With PET-OMAD-S (machine-learned potential), we obtain for ordered AlP0.8As0.2 (space group Cm, #8) an incompressibility of 79 GPa.
Calculations on wurtzite CdS (space group P63mc) (-2.4% biaxial strain in the (0001) plane, other dimensions held) with GGA-PBE yield a strain energy of 13.44 meV atom⁻¹ and a mean in-plane normal stress in the tension-positive convention of -3.269 GPa.
Calculations on InP (+1.2% biaxial strain in the (110) plane) with vdW-DF-cx yield a calculated VBM–CBM gap of 0.35 eV. In experiments on unstrained InP (sphalerite, F-43m), the band gap is 1.3 eV.
Calculations on Sc2Ge2Se5 (space group P-3m1) with rev-vdW-DF2 yield a formation energy from the elements of -1.03 eV/atom.
With DFT-LDA, we obtain for TaMo3S8 (space group Imm2, #44) (+4.5% biaxial strain in the (010) plane) a near-Fermi-level density of states (DOS, window half-width ≈ 0.4 eV) of 0.272 states/eV per atom, a strain energy of 57.48 meV atom⁻¹ and a mean in-plane normal stress in the tension-positive convention of 11.18 GPa.
With r²SCAN+rVV10, we obtain for MnBiTe3 (space group C2/m, #12) (remark: doubtful) a near-Fermi-level density of states (DOS, window half-width ≈ 0.2 eV) of 0.187 states/eV per atom.
Calculations on ordered Hg0.75Zn0.25 (space group Pm-3m, #221) with GGA-PBE yield a near-Fermi-level density of states (DOS, window half-width ≈ 0.2 eV) of 0.300 states/eV per atom and an avg. Fermi velocity vF of 13.49 10⁵ m/s.
Calculations on La2Au2GeIn (space group P3m1, #156) (+3% uniaxial strain along [1-100]) with GGA-PBE yield a near-Fermi-level density of states (DOS, window half-width ≈ 0.2 eV) of 0.662 states/eV per atom, a strain energy of 3.370 meV atom⁻¹ and a σ_uniaxial (tensile > 0) of 1.312 GPa.